First-principles data

r2SCAN gives Mg8NiAl15O32 in R-3m a V/N of 9.5 Å^3/atom. r2SCAN predicts that Rb₃CuO₂ in P2₁/c, No. 14 has a ΔHf of -1.14 eV atom⁻¹. an optimally tuned hybrid with spin-orbit coupling gives InAsS₄ in I-4, No. 82 a theoretical bandgap of 3.41 eV. r2SCAN+rVV10 predicts that Zn₂BeTe₃ in Cc, No. 9 has a net magnetic moment μ of 0.00 μ_B/atom.